First-principles data

We ran r2SCAN, quasi-harmonic to first order on SnMgP2 (No. 122) and found that its r2SCAN-calculated average linear thermal expansivity at T = 300 K is 4.6 ppm/K, its linear thermal expansivity α averaged from 300 K to 1000 K using the r2SCAN meta-GGA is 5.5 ppm/K, its r2SCAN Grüneisen parameter γ at 300 K is 0.58, its isochoric temperature derivative of pressure at 300 K from r2SCAN is 0.85 MPa/K, its r2SCAN a-axis CTE at 300 K is 5.0 ppm/K and its axial thermal expansivity along b at T = 300 K from r²SCAN is 5.0 ppm/K. We ran r2SCAN, quasi-harmonic to first order on NiCoLa4 (No. 26) and found that its r2SCAN-calculated average linear thermal expansivity at T = 300 K is 7.6 ppm/K, its linear thermal expansivity α averaged from 300 K to 1000 K using the r2SCAN meta-GGA is 7.8 ppm/K, its r2SCAN Grüneisen parameter γ at 300 K is 0.57 and its isochoric temperature derivative of pressure at 300 K from r2SCAN is 0.88 MPa/K. We ran r2SCAN, quasi-harmonic to first order on BeZn3S4 (No. 121) and found that its r2SCAN-calculated average linear thermal expansivity at T = 300 K is 7.3 ppm/K, its linear thermal expansivity α averaged from 300 K to 1000 K using the r2SCAN meta-GGA is 8.5 ppm/K, its r2SCAN Grüneisen parameter γ at 300 K is 0.91 and its isochoric temperature derivative of pressure at 300 K from r2SCAN is 1.78 MPa/K. When Al4ZnCa3O10 (No. 29) is calculated with r2SCAN, quasi-harmonic to first order, the r2SCAN-calculated average linear thermal expansivity at T = 300 K is 7.5 ppm/K, the linear thermal expansivity α averaged from 300 K to 1000 K using the r2SCAN meta-GGA is 9.1 ppm/K, the r2SCAN Grüneisen parameter γ at 300 K is 0.99 and the isochoric temperature derivative of pressure at 300 K from r2SCAN is 2.31 MPa/K. We ran r2SCAN, quasi-harmonic to first order on CuSb (P63/mmc) and found that its r2SCAN-calculated average linear thermal expansivity at T = 300 K is 17.02 ppm/K, its linear thermal expansivity α averaged from 300 K to 1000 K using the r2SCAN meta-GGA is 17.5 ppm/K, its r2SCAN Grüneisen parameter γ at 300 K is 2.20 and its isochoric temperature derivative of pressure at 300 K from r2SCAN is 4.63 MPa/K. When ε-cobalt monosilicide is calculated with r2SCAN, quasi-harmonic to first order, the r2SCAN-calculated average linear thermal expansivity at T = 300 K is 8.66 ppm/K, the linear thermal expansivity α averaged from 300 K to 1000 K using the r2SCAN meta-GGA is 9.8 ppm/K, the r2SCAN Grüneisen parameter γ at 300 K is 1.86 and the isochoric temperature derivative of pressure at 300 K from r2SCAN is 6.20 MPa/K. When CoSi (P213) is measured, the linear thermal expansion coefficient is 11.1 10⁻⁶/K (293 to 1073 K). We ran r2SCAN, quasi-harmonic to first order on Al4ZrC4 (No. 164) and found that its r2SCAN-calculated average linear thermal expansivity at T = 300 K is 6.1 ppm/K, its linear thermal expansivity α averaged from 300 K to 1000 K using the r2SCAN meta-GGA is 7.77 ppm/K, its r2SCAN Grüneisen parameter γ at 300 K is 1.38 and its isochoric temperature derivative of pressure at 300 K from r2SCAN is 3.32 MPa/K. We ran r2SCAN, quasi-harmonic to first order on Al2Ni6B (No. 225) and found that its r2SCAN-calculated average linear thermal expansivity at T = 300 K is 9.9 ppm/K, its linear thermal expansivity α averaged from 300 K to 1000 K using the r2SCAN meta-GGA is 11.0 ppm/K, its r2SCAN Grüneisen parameter γ at 300 K is 1.77 and its isochoric temperature derivative of pressure at 300 K from r2SCAN is 5.95 MPa/K. We ran r2SCAN, quasi-harmonic to first order on ordered Mg2Ge0.5Si0.5 (No. 166) and found that its r2SCAN-calculated average linear thermal expansivity at T = 300 K is 14.5 ppm/K, its linear thermal expansivity α averaged from 300 K to 1000 K using the r2SCAN meta-GGA is 15.5 ppm/K, its r2SCAN Grüneisen parameter γ at 300 K is 1.38, its isochoric temperature derivative of pressure at 300 K from r2SCAN is 2.42 MPa/K, its r2SCAN a-axis CTE at 300 K is 14.5 ppm/K and its axial thermal expansivity along b at T = 300 K from r²SCAN is 14.5 ppm/K. When HfTe4 (No. 124) is calculated with r2SCAN, quasi-harmonic to first order, the r2SCAN-calculated average linear thermal expansivity at T = 300 K is 11.9 ppm/K, the linear thermal expansivity α averaged from 300 K to 1000 K using the r2SCAN meta-GGA is 11.8 ppm/K, the r2SCAN Grüneisen parameter γ at 300 K is 0.84, the isochoric temperature derivative of pressure at 300 K from r2SCAN is 1.05 MPa/K, the r2SCAN a-axis CTE at 300 K is 11.6 ppm/K and the axial thermal expansivity along b at T = 300 K from r²SCAN is 11.6 ppm/K. When Ba3Al10TiO20 (C2/m) is calculated with r2SCAN, quasi-harmonic to first order, the r2SCAN-calculated average linear thermal expansivity at T = 300 K is 5.5 ppm/K, the linear thermal expansivity α averaged from 300 K to 1000 K using the r2SCAN meta-GGA is 7.1 ppm/K, the r2SCAN Grüneisen parameter γ at 300 K is 0.94 and the isochoric temperature derivative of pressure at 300 K from r2SCAN is 2.16 MPa/K. When CoFe7 (No. 229) is calculated with r2SCAN, quasi-harmonic to first order, the r2SCAN-calculated average linear thermal expansivity at T = 300 K is 11.34 ppm/K, the linear thermal expansivity α averaged from 300 K to 1000 K using the r2SCAN meta-GGA is 12.4 ppm/K, the r2SCAN Grüneisen parameter γ at 300 K is 1.91 and the isochoric temperature derivative of pressure at 300 K from r2SCAN is 6.28 MPa/K. When CdCN2 (R-3m) is calculated with r2SCAN, quasi-harmonic to first order, the r2SCAN-calculated average linear thermal expansivity at T = 300 K is 10.3 ppm/K, the linear thermal expansivity α averaged from 300 K to 1000 K using the r2SCAN meta-GGA is 11.2 ppm/K, the r2SCAN Grüneisen parameter γ at 300 K is 1.26 and the isochoric temperature derivative of pressure at 300 K from r2SCAN is 2.73 MPa/K. We ran r2SCAN, quasi-harmonic to first order on Zn3Rh4Ge (No. 123) and found that its r2SCAN-calculated average linear thermal expansivity at T = 300 K is 10.9 ppm/K, its linear thermal expansivity α averaged from 300 K to 1000 K using the r2SCAN meta-GGA is 11.4 ppm/K, its r2SCAN Grüneisen parameter γ at 300 K is 2.22 and its isochoric temperature derivative of pressure at 300 K from r2SCAN is 6.54 MPa/K. When BeCd3Se4 (No. 121) is calculated with r2SCAN, quasi-harmonic to first order, the r2SCAN-calculated average linear thermal expansivity at T = 300 K is 6.7 ppm/K, the linear thermal expansivity α averaged from 300 K to 1000 K using the r2SCAN meta-GGA is 7.4 ppm/K, the r2SCAN Grüneisen parameter γ at 300 K is 0.75 and the isochoric temperature derivative of pressure at 300 K from r2SCAN is 1.14 MPa/K. We ran r2SCAN, quasi-harmonic to first order on α-zinc pyrovanadate (No. 15) and found that its r2SCAN-calculated average linear thermal expansivity at T = 300 K is 1.5 ppm/K, its linear thermal expansivity α averaged from 300 K to 1000 K using the r2SCAN meta-GGA is 2.7 ppm/K, its r2SCAN Grüneisen parameter γ at 300 K is 0.10, its isochoric temperature derivative of pressure at 300 K from r2SCAN is 0.23 MPa/K, its r2SCAN a-axis CTE at 300 K is 1.0 ppm/K and its axial thermal expansivity along b at T = 300 K from r²SCAN is 5.4 ppm/K. We ran r2SCAN, quasi-harmonic to first order on InTi3N2 (P63/mmc) and found that its r2SCAN-calculated average linear thermal expansivity at T = 300 K is 8.41 ppm/K, its linear thermal expansivity α averaged from 300 K to 1000 K using the r2SCAN meta-GGA is 9.7 ppm/K, its r2SCAN Grüneisen parameter γ at 300 K is 1.64 and its isochoric temperature derivative of pressure at 300 K from r2SCAN is 4.36 MPa/K. When GaCr4Te8 (F-43m) is calculated with r2SCAN, quasi-harmonic to first order, the r2SCAN-calculated average linear thermal expansivity at T = 300 K is 12.3 ppm/K, the linear thermal expansivity α averaged from 300 K to 1000 K using the r2SCAN meta-GGA is 12.9 ppm/K, the r2SCAN Grüneisen parameter γ at 300 K is 0.99 and the isochoric temperature derivative of pressure at 300 K from r2SCAN is 1.42 MPa/K. We ran r2SCAN, quasi-harmonic to first order on Sc2Pt2O7 (No. 227) and found that its r2SCAN-calculated average linear thermal expansivity at T = 300 K is 7.3 ppm/K, its linear thermal expansivity α averaged from 300 K to 1000 K using the r2SCAN meta-GGA is 8.8 ppm/K, its r2SCAN Grüneisen parameter γ at 300 K is 1.75, its isochoric temperature derivative of pressure at 300 K from r2SCAN is 4.83 MPa/K, its r2SCAN a-axis CTE at 300 K is 7.3 ppm/K and its axial thermal expansivity along b at T = 300 K from r²SCAN is 7.3 ppm/K. When AlHg2CuS4 (No. 82) is calculated with r2SCAN, quasi-harmonic to first order, the r2SCAN-calculated average linear thermal expansivity at T = 300 K is 7.6 ppm/K, the linear thermal expansivity α averaged from 300 K to 1000 K using the r2SCAN meta-GGA is 8.5 ppm/K, the r2SCAN Grüneisen parameter γ at 300 K is 0.929 and the isochoric temperature derivative of pressure at 300 K from r2SCAN is 1.59 MPa/K. When IrNi2 (No. 63) is calculated with r2SCAN, quasi-harmonic to first order, the r2SCAN-calculated average linear thermal expansivity at T = 300 K is 9.91 ppm/K, the linear thermal expansivity α averaged from 300 K to 1000 K using the r2SCAN meta-GGA is 10.2 ppm/K, the r2SCAN Grüneisen parameter γ at 300 K is 2.03 and the isochoric temperature derivative of pressure at 300 K from r2SCAN is 6.83 MPa/K. When zinc-blende ZnS is calculated with r2SCAN, quasi-harmonic to first order, the r2SCAN-calculated average linear thermal expansivity at T = 300 K is 7.1 ppm/K, the linear thermal expansivity α averaged from 300 K to 1000 K using the r2SCAN meta-GGA is 8.0 ppm/K, the r2SCAN Grüneisen parameter γ at 300 K is 0.87 and the isochoric temperature derivative of pressure at 300 K from r2SCAN is 1.65 MPa/K. Measurements on it find a linear thermal expansion coefficient of 6.36 10⁻⁶/K (zincblende, 300 K) and a Grüneisen parameter of -0.14 (zincblende, low-temperature limit, from thermal expansion).